## ordered Hf₀.₅Zr₀.₅O₂ (space group P1̄, No. 2), Au at an interstitial site, alloy with ordered site occupancies
r2SCAN meta-GGA results
distance from the Au atom to its nearest neighbour, O (charge +1): 2.05 Å
distance from the Au atom to its nearest neighbour, O (charge -1): 2.23 Å